First-principles data

α-cristobalite SiO2(101) with 4.9 single silanols per nm², band of the O-H stretch of OH bonded to Hf and Si (one mode per cell) at the reacting site after the step Hf-O-H* + SiH3(NiPr2) → Hf-O-SiH3* + HNiPr2 (earlier: HfCl4 binds at O-H and loses Cl as HCl, then H2O replaces the grafted group's Cl with OH, releasing HCl (three times)), 1.6 nm² cell by rev-vdW-DF2 (remark: not checked against measurements; the product may have lower forms) -> out-of-plane IR intensity per cell 13 km/mol
4H-CSi, As-H pair (As_Si–H_i), 4H polytype, charge 0, Cs symmetry, local vibrational mode: the 2nd highest of 3 by r²SCAN -> fractional contribution of the defect's hydrogen atom to the kinetic energy of the mode 0.94, kinetic energy fraction of the mode localized on a C neighbor at 2.22 Å from the defect H 0.03, polar angle θ of the displacement relative to c (defect H) 38 degrees
amorphous In2O3, In atom (bonded to 6 O at 2.08 to 2.38 Å), defect-free, quenched sample 3 by HSE06 on r2SCAN geometries (remark: such values missed their lab check, which had only other elements; a learned potential made the glass) -> C_Q(¹¹⁵In) -129 MHz
gas-phase dissociation HfEt(NMe2)2 → Hf(NMe2)2 + C2H5 by B2GP-PLYP-D3(BJ)//ωB97X-D3(BJ) (remark: not checked against measurements) -> dissociation energy at 0 K 2.68 eV
low-density amorphous InGaZnO4 (4.75 g/cm³), Zn atom (bonded to 4 O; 3.99 Å from the defect) at an O vacancy (charge +2; the missing O was bonded to 2 In and 1 Ga; nearest metals In at 2.1 Å, In at 2.3 Å, Ga at 2.7 Å, Ga at 3.3 Å and Ga at 3.9 Å) by r²SCAN (remark: not checked against measurements; a learned potential made the glass; without the cell's charged background, about 0.2 eV higher per unit of positive charge; with the core hole its sign may differ) -> initial-state chemical shift of the Zn 1s binding energy from its mean in the defect-free film -0.16 eV, initial-state Zn 1s core-level binding energy shift relative to the same atom in the defect-free structure -0.05 eV
gas-phase dissociation HfCpH2 → HfH2 + Cp by CCSD(T)//ωB97X-D3(BJ) (remark: not checked against measurements) -> dissociation energy at 0 K 4.79 eV
CdS (space group P63mc, hexagonal), substitutional Ga solute on the Cd site at the (0001) deformation fault (I2), charge +1 by HSE06 on r2SCAN geometries (remark: not checked against measurements) -> dopant segregation energy at the site closest to the fault plane, taken from the side of the polar fault with the lower dopant energy, negative values meaning segregation is favored 0.040 eV, minimum segregation energy over sites near the planar fault, for the side of the polar fault on which the defect has the lower energy, negative if bound to the fault 0.002 eV
As-terminated In0.5Ga0.5As(001) capped with Al2O3, As atom (bonded to 1 Ga at 2.47 Å, 1 As at 2.49 Å and 1 In at 2.65 Å; 2.3 Å from the defect's centre; 1.0 Å into the In0.5Ga0.5As from the interface) at a regular As-As bond with added H (charge +1; 1.4 Å into the In0.5Ga0.5As from the interface) in a stack by PBEsol ΔSCF on HSE06 geometries (remark: atoms' shifts narrowly missed their lab check; one small model of the interface; the alloy is an ordered stand-in) -> As 3d XPS chemical shift relative to the average binding energy inside defect-free In0.5Ga0.5As 0.32 eV, As 3d binding energy shift due to initial-state effects, relative to the line averaged over the In0.5Ga0.5As interior before the defect is introduced 0.30 eV, contribution of final-state effects to the arsenic 3d XPS peak shift from the mean position inside the In0.5Ga0.5As without the defect 0.02 eV